Calculated properties

PBEsol ΔSCF on r²SCAN+rVV10 geometries predicts that a surface Hf atom (bonded to 7 O; 1.8 Å below the adsorbate-free surface's top heavy atom) beside reacted BuPO3H2 (split into C4H10O3P (on Hf) and H (on O)) on hydroxylated (-111) face of monoclinic-phase HfO₂ bearing 2.3 terminal and 2.3 bridging OH groups per square nanometer (adsorbed at a surface density of 0.76 × 10¹⁴ per cm²) (remark: its lab check passed, but had no case like this; other products may be lower; less sure for a transition metal in a compound) has a Hf 4f7/2 chemical shift referenced to the substrate's own Hf 4f7/2 line of 0.13 eV.
HSE06 ΔSCF on r²SCAN+rVV10 geometries gives a Hf atom (in Br2HHfO; bonded to O and 2 Br, and to 2 O of the surface) of the adsorbed product of the step O-HfBr3* + H2O → O-HfBr2(OH)* + HBr (earlier: HfBr4 binds at O-H and loses Br as HBr) on OH-terminated α-cristobalite SiO₂(101) bearing 4.9 single Si–OH groups per square nanometer (adsorbed at a surface density of 0.61 × 10¹⁴ per cm²) (remark: not checked against measurements; the product may have lower forms; less sure for a transition metal in a compound) a Hf 4f7/2 binding energy shift relative to Hf bonded to 4 Br in gas-phase HfBr₄ of -1.32 eV.